Calculated properties

Task: estimate the GW (G0W0@PBE) result for zinc-blende SZn [F-43m] (+0.8% biaxial strain in the (001) plane).
Answer: calculated bandgap energy 3.3 eV
Measurements on unstrained SZn (zincblende, F-43m) find a band gap of 3.66 eV (300 K).